Computed values

compound & symmetry & case & functional & result \\
\hline
Co$_{4}$Cu$_{3}$ & P3m1, no. 156 & Ni substituting for Co (Ni$_\text{Co}$) (site 8 of 8), 4.17% Ni & PBEsol & a-axis length 2.471 Å; unit cell dimension c 28.57 Å; ⟨d$_{NN}$⟩ (dopant site, 12-fold coordination) 2.470 Å; volumetric strain based on volume per atom 0.072 % \\
SiGe3O8 & P2 & - & SevenNet-0+D3(BJ) (machine-learned potential) & ΔE$_{f}$ -1.96 eV atom⁻¹ \\